r²SCAN predicts that the (101) surface of PdSn (Pnma) has a work function of 4.52 eV.

r²SCAN predicts that the (11-3) surface of Sc2Zr3Ge4 (P21/c) has a work function of 3.68 eV.

r²SCAN gives the (210) surface of B2 PdBe a work function of 4.58 eV.

r²SCAN predicts that the (061) surface of SrMnSi2 (Cmcm) has a work function of 3.55 eV.

optB86b-vdW predicts that the (11-20) surface of Pd2AuTe6 (P-31m) has a work function of 4.77 eV.

r²SCAN gives the (11-20) surface of Hf5Pb3B (P63/mcm) a work function of 4.32 eV.

r²SCAN gives the (210) surface of Ca3Pt2Si2 (Pbcm) a work function of 2.94 eV.

PBEsol predicts that the (110) surface of Sc5GeTe4 (I4/m) has a work function of 3.40 eV.

r²SCAN predicts that the (211) surface of Ta2Cu (I4/mcm) has a work function of 4.49 eV.

LDA gives the (001) surface of B27 HfB a work function of 3.72 eV.

r²SCAN gives the (011) surface of Cr3C2 (Cmcm) a work function of 4.37 eV.

r²SCAN gives the (110) surface of ThOs2SiC (Cmcm) a work function of 2.95 eV.

r2SCAN+rVV10 predicts that the (0001) surface of Ge2Te3 (P-31m) has a work function of 5.06 eV.

r²SCAN gives the (130) surface of Ti2NbSi (Cmcm) a work function of 4.32 eV.

r²SCAN gives the (103) surface of PdCu3Au4 (P4/mmm) a work function of 4.95 eV.

r2SCAN+rVV10 gives the (100) surface of Zr2In3 (P4/m) a work function of 4.31 eV.